Computed values

| Formula | System | Method | Remark | Ea (forward) [eV] | Ea,rev [eV] |
|---|---|---|---|---|---|
| C dangling bond on a top-layer C_Si antisite back-bonded to three C atoms near the polar-face SiO2/4H-SiC interface (model 4) | 0.9 Å into the 4H-SiC from interface 1, the Si face, (0001), of 4H-SiC against SiO2, total charge 0, reaction: C-H + HF → C-F + H2 | RPBE | one path at one site in one model; an end point may not be fully relaxed; more than one step, with one saddle converged; a lower spin state wasn't relaxed; not checked against measurements | 4.09 | 3.09 |